The (013) face of orthorhombic Ni2Ge (spin-restricted) was studied in r2SCAN meta-GGA, where its surface energy equals 1.50 J/m2.
Within band-to-band tunnelling in the simulated diode, from HSE06-matched PBE bands, 0.7 µm of Al3InP4, doped to 1e15 cm⁻³ (remark: an upper limit) is found to have a log10 of the tunnelling current at breakdown of -20 A/cm².
Within r2SCAN meta-GGA, PdPbBi2 [No. 129] is found to have a density of 11.29 g/cm³, an energy above competing phases of 100 meV/atom, a cohesive energy of 2.94 eV/atom and a states at Fermi level of 0.63 per eV per atom.
zircon-type NbBO4 was studied in r2SCAN+rVV10, where its formation energy equals -2.86 eV/atom.
Within r2SCAN meta-GGA, ThPt6B2 [No. 12] is found to have a volume of 15.8 Å³/atom.
Pd3Au/Ag/Pd(111) at −1% strain, 50 °C was studied in VASP (RPBE), where its d-band centre equals -1.46 eV, its lowest exchange energy with the second layer equals 0.08 eV, its CO adsorption energy equals -1.44 eV and its CO coverage equals 0.28 ML.
Within r2SCAN meta-GGA, CdSO4 [No. 180] is found to have an energy above competing phases of 23 meV/atom.
CsCo2P2 [No. 139] (spin-restricted) was studied in DFT (PBE), where its formation energy equals -0.59 eV/atom.
ilmenite MgSnO3 was studied in HSE06 hybrid DFT, where its computed band gap equals 4.56 eV. Measurements on MgSnO3 (phase not stated) find an optical gap of 3.38 eV (film, direct allowed, spray-deposited from 1:1 Mg:Sn solution, annealed at 500 C, Tauc plot).
ThRu2P2 [No. 139] was studied in r2SCAN+rVV10, where its magnetic moment equals 0.00 μB/atom.
Within r2SCAN meta-GGA, La2Rh2Pb [No. 65] is found to have a computed band gap of 0.00 eV.
Within DFT (PBE), 0.075% Zr-doped Cu with 200 nm grains and Σ5(310) GBs is found to have an activation energy of the metal in the covered boundary of 1.36 eV and a segregation energy of -1.80 eV.
Within r2SCAN+rVV10, Li3AlTe3 [No. 1] is found to have a formation energy of -0.94 eV/atom.
NaBaH3 [No. 167] was studied in r2SCAN meta-GGA, where its volume equals 15.8 Å³/atom.
Within r2SCAN, with faces that a learned potential relaxed and DFT didn't, LiNdO2 [No. 62] is found to have a formation energy of a 5 nm particle, from slabs that a learned potential relaxed and DFT didn't of -2.874 eV per atom.
rhodium on (110)-oriented GaP capped with 2 atomic layers of silicon was studied in DFT (PBEsol), where its log10 of the density of mid-gap states equals 13.65 per eV and cm² and its work of separation equals 2.81 J/m².